compound & symmetry & system & functional & calculated E$_g$^dir [eV] & experiment \\
\hline
InSc$_2$N$_3$ & P-3m1 & - & DFT-HSE06 & 3.360 & - \\
Si & - & - & PBE0 & 3.959 & smallest direct gap 3.4 eV (300 K) \\
SnTiBa$_2$O$_6$ & P4/mmm & on the lattice of Sr2TiSnO6 & DFT (LDA) & 2.146 & - \\
ordered In$_{0.5}$Al$_{0.5}$Sb & R3m & +1.5% biaxial strain in the (0001) plane, other dimensions held & DFT-PBE & 0.305 & - \\